Simulation summary

CdTiTeO6 [P312, trigonal] / evGW0@PBEsol / calculated band gap Eg 4.36 eV
Al5P4As [I-4m2, tetragonal], -2.4% uniaxial strain along [100] / hybrid DFT (HSE06) / calculated band gap Eg 1.96 eV